Computed values

1. MgAg₈Sn₂ intermetallic (Immm, no. 71): DFT-r2SCAN V/N 19.3 Å³ per atom
2. barium strontium ruthenium oxide BaSrRuO₄ (I4mm, no. 107): DFT-r2SCAN elastic tensor component C11 270 GPa, elastic tensor component C12 67.9 GPa, elastic tensor component C13 76.1 GPa, elastic tensor component C33 211 GPa, elastic tensor component C44 52.8 GPa, elastic tensor component C66 64.4 GPa
3. MgAu₇ intermetallic (Fm3̄m, no. 225): DFT-r2SCAN closest Au–Au contact distance 2.91 Å, distance between the nearest magnesium and gold atoms 2.91 Å
4. KGdMgSe3 (Cmcm): r²SCAN+rVV10 V_zz at the K nucleus -0.117 ×10²¹ V/m², EFG asymmetry parameter η at the K site 0.98, magnitude of the K quadrupole coupling constant 0.171 MHz, highest NQR transition frequency for K 0.098 MHz, V_zz at the Gd nucleus 10.1 ×10²¹ V/m², EFG asymmetry parameter η at the Gd site 0.36